Calculated properties

amorphous SiO2 of low density, reaction Si-O + HF → Si-F + H-O of one molecule with one Si-O bond, at one 1.62 Å bond picked as typical, with the attacked Si bonded to 4 O, and the leaving O to 2 Si at an angle of 125° to the bond / PBE0-D3(BJ) on r2SCAN+rVV10 geometries (remark: barely checked against measurements; the glass is a bond-switching model; probably about 0.2 eV too low, to judge by coupled cluster on molecules; the attacked bond doesn't fully break) / energy of the transition state with respect to the separated reactants (free molecule and glass) 1.12 eV / E_act with respect to the molecule's most favorable state next to the bond 1.09 eV
In-Ga-Zn oxide (amorphous, 3:1:1 metal atomic ratio), O atom (bonded to 2 In, 1 Ga and 1 Zn; 3.48 Å from the defect) at interstitial H (charge +1; as a hydroxyl; nearest metals Zn at 2.5 Å, In at 2.7 Å, Zn at 2.7 Å, In at 2.8 Å and Zn at 2.8 Å) / DFT (r2SCAN) (remark: not checked against measurements; a learned potential made the glass; without the cell's charged background, about 0.2 eV higher per unit of positive charge; with the core hole its sign may differ) / O 1s XPS binding energy shift (initial-state approximation) referenced to the mean of all O sites in the defect-free film 0.72 eV / O 1s binding energy shift without final-state effects, relative to the same atom in the absence of the defect 0.20 eV
B20 CoSi [P213], Pd on Co's site / RPBE (remark: not checked against measurements) / algebraically smallest eigenvalue of P_ij, the elastic dipole tensor (positive if the crystal expands) 7.5 eV / intermediate eigenvalue of the elastic dipole tensor (positive for lattice expansion) 7.5 eV / maximum eigenvalue of the elastic dipole tensor P_ij (positive = expansive) 9.9 eV
GeO2 [P42/mnm, #136], slip on (001) with slip vector [100], between atomic planes 1.44 Å apart / DFT (r2SCAN) / magnitude of the slip displacement vector 4.412 angstrom
platinum (111) surface with adsorbed OH, 1.29 nm² cell / rev-vdW-DF2 / mean formation energy per adsorbate at 0.8 per nm², against H2O(g) and H2(g) 0.65 eV / mean formation energy per adsorbate at 2.3 per nm², against H2O(g) and H2(g) 0.47 eV / mean formation energy per adsorbate at 9.3 per nm², against H2O(g) and H2(g) 0.44 eV / mean formation energy per adsorbate at 11.7 per nm², against H2O(g) and H2(g) 0.47 eV / mean formation energy per adsorbate at 14.8 per nm², against H2O(g) and H2(g) 0.49 eV / mean formation energy per adsorbate at 16.3 per nm², against H2O(g) and H2(g) 0.67 eV
amorphous In-Ga-Zn oxide (In:Ga:Zn = 2:2:1), O atom (bonded to 1 In and 2 Ga at 1.88 to 2.18 Å), defect-free, quenched sample 2 / r2SCAN with semicore states (remark: such values missed their lab check; a learned potential made the glass) / electric quadrupole coupling constant C_Q of the O-17 nucleus -4.34 MHz
vitreous Hf2Si2O5N2, reaction Si-N + NH3 → Si-NH2 + H-N of one molecule with one Si-N bond, at one 1.7 Å bond picked as typical, with the attacked Si bonded to 2 O and 2 N, and the leaving N to 3 Si at angles of 122° and 123° to the bond / r2SCAN on r2SCAN+rVV10 geometries (remark: barely checked against measurements; a learned potential made the glass; probably about 0.2 eV too low, to judge by coupled cluster on molecules; the search is unsure in glasses with a metal; the attacked bond doesn't fully break; a higher saddle may lie on the way) / energy of the transition state with respect to the separated reactants (free molecule and glass) 2.33 eV
CuCa [P21/m, #11], r2SCAN structure, axes b < a < c / r2SCAN + Boltzmann transport with a constant relaxation time (remark: this method missed its lab check on Hall coefficients for a constant mean free path; so anisotropic that a polycrystal's value can lie far from the mean) / low-field ordinary Hall constant at 295 K, averaged over field directions (positive if hole-like) -2.93 ×10⁻¹⁰ m³/C
amorphous In-Ga-Zn oxide (In:Ga:Zn = 5:1:6), In atom (neighbours O at 2.09, 2.18, 2.24, 2.26 and 2.33 Å; H at 1.87 Å; nearest metal In at 3.06 Å; 1.87 Å from the defect) at an O vacancy holding two H (charge 0; as two H on metals; the missing O was bonded to 3 In; nearest metals In at 2.0 Å, In at 2.4 Å, In at 2.5 Å, In at 2.6 Å and In at 3.1 Å) / HSE06 ΔSCF on r2SCAN geometries (remark: not checked against measurements; a learned potential made the glass; includes a lasting rearrangement of the glass) / XPS chemical shift ΔE_b of the In 3d level relative to its mean in the defect-free film 0.06 eV
one N2 molecule on free-standing nanoporous graphene (one C6 ring removed, 6 pore-edge C atoms replaced by N) / transition-state theory on HSE06-D3(BJ) on r2SCAN+rVV10 geometries (remark: not checked against measurements; rough, by a factor of ten or more; no tunnelling) / log10 of the through-sheet barrier-crossing rate (s⁻¹ per pore, from the gas phase at 1 bar, 25 °C) -1.2 / log10 of the through-sheet barrier-crossing rate (s⁻¹ per pore, from the gas phase at 1 bar, 400 °C) 2.6
near-interfacial V_O in an amorphous HfO2/InGaZnO4 bilayer, both layers amorphous, 6.7 Å into the amorphous InGaZnO4 from interface 2, total charge 0, reaction: the O vacancy + H2 → 2 H on its cations / HISS (remark: one path at one site in one model; may include a change elsewhere in the stack; the products have a lower arrangement; not checked against measurements) / reverse reaction barrier 1.13 eV
pseudomorphic W/Fe(100) / rev-vdW-DF2 (remark: the same calculation in r2SCAN+rVV10 missed its lab check on wetting) / film growth energy per atom for ML 1 with unstrained bulk metal as the reference (negative sign = wetting) 0.63 eV / ΔE per atom for adding monolayer 2 from unstrained bulk metal 0.36 eV / ΔE per atom for adding monolayer 3 from unstrained bulk metal 0.49 eV / change in surface free energy from the first ML at 0 K, with the metal chemical potential set to the bulk metal 1.27 J m-2 / energy released per atom on forming the first monolayer from free gas-phase atoms (positive if exothermic) 8.10 eV / burial energy per atom of the first monolayer, below the substrate's top layer -0.21 eV